Computed values

With r²SCAN+U, we obtain for VNiMg14O16 (Pmmm, no. 47) an average QTAIM charge of Mg of 1.74 e, an average QTAIM charge of Ni of 1.25 e, an average QTAIM charge of V of 1.44 e and an average QTAIM charge of O of -1.70 e.
Calculations on La6PtIn3 (Pnnm) with DFT-r2SCAN yield an average QTAIM charge of La of 1.15 e, an average QTAIM charge of Pt of -2.14 e and an average QTAIM charge of In of -1.58 e.
Calculations on CaLaCuS3 (Pnma) with DFT-r2SCAN yield an average QTAIM charge of Ca of 1.54 e, an average QTAIM charge of La of 1.89 e, an average QTAIM charge of Cu of 0.41 e and an average QTAIM charge of S of -1.28 e.
Calculations on CePbBa2O6 (R-3, no. 148) with DFT-r2SCAN yield an average QTAIM charge of Ba of 1.59 e, an average QTAIM charge of Pb of 2.10 e, an average QTAIM charge of Ce of 2.31 e and an average QTAIM charge of O of -1.27 e.
Calculations on CrSrHO2 (P4/mmm, no. 123) with DFT-r2SCAN yield an average QTAIM charge of Sr of 1.58 e, an average QTAIM charge of Cr of 1.67 e, an average QTAIM charge of O of -1.35 e and an average QTAIM charge of H of -0.54 e.
With DFT-r2SCAN, we obtain for GaNi6Ca12 (Im-3, no. 204) an average QTAIM charge of Ca of 1.17 e, an average QTAIM charge of Ni of -1.76 e and an average QTAIM charge of Ga of -2.59 e.
Calculations on AlZn2Mg (Cmcm, no. 63) with DFT-r2SCAN yield an average QTAIM charge of Mg of 1.58 e, an average QTAIM charge of Zn of -0.92 e and an average QTAIM charge of Al of 0.25 e.
With r²SCAN+rVV10, we obtain for Ba9S2Br14 (P-3) an average QTAIM charge of Ba of 1.55 e, an average QTAIM charge of S of -1.40 e and an average QTAIM charge of Br of -0.80 e.
Calculations on Nb8In (I4/mmm) with DFT-r2SCAN yield an average QTAIM charge of Nb of 0.09 e and an average QTAIM charge of In of -0.74 e.
Calculations on Am2NpN4 (Pbam, no. 55) with DFT-r2SCAN yield an average QTAIM charge of Np of 2.32 e, an average QTAIM charge of Am of 1.80 e and an average QTAIM charge of N of -1.48 e.
With DFT-r2SCAN, we obtain for Ta4PdS8 (P63/mmc, no. 194) an average QTAIM charge of Pd of 0.45 e, an average QTAIM charge of Ta of 1.76 e and an average QTAIM charge of S of -0.94 e.
With r²SCAN+rVV10, we obtain for Sr6Si2NF (Fm-3m, no. 225) an average QTAIM charge of Sr of 1.31 e, an average QTAIM charge of Si of -2.49 e, an average QTAIM charge of N of -1.99 e and an average QTAIM charge of F of -0.92 e.